Calculated properties

Formula	Symmetry	Method	Remark	Highest-frequency Γ mode without LO–TO splitting [1/cm]
Nb$_{3}$PtN	Pmmm, #47	GGA-PBEsol	without LO-TO splitting	647